We ran GGA-PBEsol on the (11$\bar{2}$0) face of Ac1 Cs1 S2 (space group No. 160) (6.6 Å thick) and found that its ionization potential is 3.87 eV.
We ran DFT-LDA on the (11$\bar{2}$0) face of B8 magnesium telluride (12.5 Å thick) and found that its ionization potential is 5.88 eV.